DFT results

DFT-r2SCAN gives a V_Sn (q = 0) center (next to 1 S and 3 Se) in a sheet of SSe₃Sn₃ (28-atom supercell) (remark: doubtful) an electron affinity (EA) of 4.62 eV.